Computed values

Compound & Symmetry & System & Method & Result \\
\hline
monoclinic InGaZnO$_{4}$ & P2/m, no. 10 & nitrogen-lithium pair (N$_{\mathrm{O}}$–Li$_{\mathrm{Zn}}$), Ga and Zn ordered in rows, charge +3, spin 1/2, on the O site with 2 Ga and 2 Zn at a mean 1.99 Å, about C1 symmetry, nucleus: Ga with 5 O at 1.84 to 2.11 Å, 2.67 Å from the atom with the most spin & PBEsol on HSE06 geometries & ⁶⁹Ga quadrupole coupling constant 27.8 MHz; net spin within the atom's Voronoi cell 0.010 electrons \\
GaN & - & substitutional arsenic on the nitrogen site (As$_{\mathrm{N}}$), charge +1, spin 1/2, about C1 symmetry, nucleus: Ga with 3 N at 1.92 to 1.93 Å and 1 As at 2.28 Å, 2.28 Å from the atom with the most spin & DFT-HSE06 & ⁶⁹Ga quadrupole coupling constant 16.2 MHz; asymmetry of the EFG tensor 0.35; net spin within the atom's Voronoi cell 0.004 electrons; l = 0 projected spin population in the atom's PAW sphere -0.003 electrons; p-orbital spin population in the atom's PAW sphere -0.003 electrons; d-projected spin magnetization within the atom's PAW sphere 0.005 electrons \\
monoclinic Ga$_{2}$O$_{3}$ & - & substitutional nickel on the gallium site (Ni$_{\mathrm{Ga}}$), charge -1, spin 1, on the Ga site with 6 O at a mean 2.00 Å, about Cs symmetry, nucleus: Ga with 4 O at 1.80 to 1.88 Å, 3.35 Å from the atom with the most spin, mean of 2 alike & DFT-HSE06 & ⁶⁹Ga quadrupole coupling constant 19.2 MHz; asymmetry of the EFG tensor 0.38; net spin within the atom's Voronoi cell 0.003 electrons; l = 0 projected spin population in the atom's PAW sphere 0.001 electrons; p-orbital spin population in the atom's PAW sphere 0.001 electrons; d-projected spin magnetization within the atom's PAW sphere 0.001 electrons \\